Simulation summary

HSE06//r2SCAN+rVV10 run on hydroxylated monoclinic HfO2(001) with 7.6 μ-OH per nm², after adsorbing 7.6 HCl/nm², lateral cell area of 1.05 nm² finished: highest occupied level of the slab's upper half (relative to vacuum) = -8.63 eV, lowest unoccupied level of the slab's upper half (relative to vacuum) = -3.29 eV
r2SCAN+rVV10 run on initially clean amorphous Al2O3 after adsorption of 5.4 HF/nm², lateral cell area of 1.11 nm² (remark: a rebuilt layer, which a real surface needn't reach; one patch of a glass that a learned potential made; the slab may be too thin) finished: highest occupied level of the slab's upper half (relative to vacuum) = -6.47 eV, lowest unoccupied level of the slab's upper half (relative to vacuum) = -2.04 eV
r2SCAN+rVV10 run on OH-terminated a-SiO2 with 5.5 HCl/nm² adsorbed (rearranged structure), lateral cell area of 1.45 nm² (remark: a rebuilt layer, which a real surface needn't reach; one patch of a glass that a learned potential made) finished: highest occupied level of the slab's upper half (relative to vacuum) = -7.83 eV, lowest unoccupied level of the slab's upper half (relative to vacuum) = -2.56 eV
r2SCAN+rVV10 run on rearranged NH2/NH-terminated amorphous Si3N4 after replacement of 2.6 NH2/nm² with Cl, lateral cell area of 1.16 nm² (remark: one patch of a glass that a learned potential made) finished: highest occupied level of the slab's upper half (relative to vacuum) = -5.96 eV, lowest unoccupied level of the slab's upper half (relative to vacuum) = -1.54 eV